formula & symmetry & functional & remark & result \\
\hline
Rh3V2O10 & P21/c & DFT-r2SCAN & the magnetic order is undecided & magnetic moment per atom 0.04 Bohr magnetons per atom \\
orthorhombic GaFeMg & Cmcm & DFT-r2SCAN & - & V/N 15.3 Å³/atom \\
rhombohedral Th2ScPN2S & R3m & DFT-r2SCAN & - & elastic shear modulus 62 GPa; Young's modulus E 158 GPa \\
tetragonal AlAu6Cu2 & P42/mnm & DFT-r2SCAN & - & V/N 15.8 Å³/atom \\
CsOsO4 & I41/a & DFT-HSE06 & - & calculated energy gap 1.38 eV \\
triclinic FeCu2F6 & P-1 & r2SCAN+U & - & magnetic moment per atom 0.11 Bohr magnetons per atom \\
CuMn2O4 & P21/c & r2SCAN+U & - & formation energy from the elements -1.65 eV per atom \\
hexagonal MnKP & P63/mmc & DFT-r2SCAN & - & density ρ 2.68 g/cm^3; energy above the convex hull of competing phases 220 meV per atom; E_coh 2.97 eV per atom \\
orthorhombic manganese dioxide & Pbcn & a study of an altermagnet's splitting in HSE06 (with r2SCAN's k-mesh correction) & from a coarse k-mesh & mean altermagnetic spin-splitting energy calculated with the HSE06 hybrid functional 0.065 eV \\
triclinic TeSO & P-1 & r2SCAN+rVV10 & - & V/N 22.5 Å³/atom \\
tetragonal Pd5CoTiSc & P4/mmm & DFT-r2SCAN & - & V/N 14.8 Å³/atom \\
cubic Fe4Ba3O9 & Im-3 & r2SCAN+U & - & energy gain of noncollinear order over the lowest collinear state 7.7 meV per magnetic atom; stabilisation energy of non-collinear magnetic order at fixed crystal structure 8.1 meV per magnetic atom; stabilisation energy of non-coplanar magnetic order with respect to the lowest-energy planar or collinear order 2.7 meV per magnetic atom; energy gain of the lowest magnetic state found (collinear or noncollinear) over the trial's own order 7.7 meV per magnetic atom; angle between moments on the nearest non-collinearly aligned neighbours 125 deg; net magnetization per magnetic atom after relaxation of the spin directions 0.00 μ_B \\
Co3Ge7 & Im-3m & DFT-r2SCAN & - & formation energy from the elements 0.04 eV per atom \\
monoclinic Mg8Bi2Te5 & C2 & DFT-HSE06 & - & calculated energy gap 2.21 eV \\
rhombohedral Mn4NbSc & R3m & r2SCAN+rVV10 & - & maximum on-site magnetic moment 3.03 μ_B; magnetization 0.54 T; absolute DOS spin polarization at EF 41 % \\
triclinic MoCoSrN3 & P-1 & r2SCAN+rVV10 & - & V/N 14.7 Å³/atom \\
tetragonal V5La2Sb3 & P4mm & r2SCAN+rVV10 & the magnetic order is undecided & magnetic moment per atom 0.13 Bohr magnetons per atom \\
MnCoAs & F-43m & DFT-r2SCAN & - & maximum on-site magnetic moment 3.45 μ_B; magnetization 0.82 T; absolute DOS spin polarization at EF 98 %; energy of the lowest non-ferromagnetic order relative to the ferromagnetic state 106 meV per magnetic atom \\
tetragonal VNdSbO & P4/nmm & DFT-r2SCAN & 4f moments left out & magnetic moment per atom 0.00 Bohr magnetons per atom \\
rhombohedral Ta2ZrC2 & R-3m & DFT-r2SCAN & - & formation energy from the elements -0.83 eV per atom \\
hexagonal MoZrN2 & P63/mmc & DFT-r2SCAN & - & elastic shear modulus 176 GPa; Young's modulus E 439 GPa \\
YZrO2N & P63cm & DFT-r2SCAN & - & compression modulus 179 GPa \\
Sr4AlTaO8 & Cmmm & DFT-r2SCAN & - & formation energy from the elements -3.27 eV per atom \\
rhombohedral AuMoAsS & R3m & DFT-HSE06 & - & calculated energy gap 0.60 eV \\